First-principles data

1. Ta2W2Mo (space group I4mm), +3% biaxial strain in the (001) plane: LAK calculated Eg 0.00 eV